Calculated properties

Compound; Space group; Method; Remark; Highest Γ-point phonon frequency [cm-1]
InAl4BN6; P3m1, #156; SevenNet-0 (machine-learned potential); without LO-TO splitting; 1115